compound  symmetry  case  theory  remark  result
Pb₄S₂SeTe  C2  point defect Vac_S (q = 0) (4-fold site), 32-atom cell  DFT-HSE06  -  calculated widest gap near the Fermi level 0.293 eV; calculated gap between filled and empty levels 0.293 eV
cubic double perovskite Sr₂AlTaO₆  -  point defect Zn_Al, 1 in 4  DFT-HSE06  doubtful: the run may have ended in a false, metastable or unconverged electronic or spin state  calculated widest gap near the Fermi level 4.488 eV; calculated gap between filled and empty levels 0.000 eV
Ge10SiC  Cm  neutral Ge interstitial, 36-atom cell, from the pure elements  DFT-r2SCAN  -  formation energy 1.0 eV
Rb2ZrCl4Br2  I4/m  In substituting for Zr, 1 in 4  SCAN0  doubtful  net spin moment of the cell 1 μB
MgTaGe  P4/nmm  (100) surface, 11.9 Å film  HSE12s  -  density of states within about 0.2 eV of the Fermi level 0.454 states/eV per atom
Ru₂RhCo₃Al₆  Pm  point defect Vac_Co (q = 0) (site 1 of 3), 36-atom cell, from the pure elements  DFT-PBEsol  -  formation energy 1.5 eV
TiGaF₅  C2/c  point defect Vac_F (q = 0) (site 3 of 3), 28-atom cell  DFT-HSE06  -  calculated widest gap near the Fermi level 1.883 eV; calculated gap between filled and empty levels 0.309 eV; net spin moment of the cell 1 μB; largest spin moment on one atom 0.399 μB
Mg₂CdSe₂Te  Cmc2₁  -  PBEsol+D3  -  hole mass (harmonic mean over directions) 0.430 m_e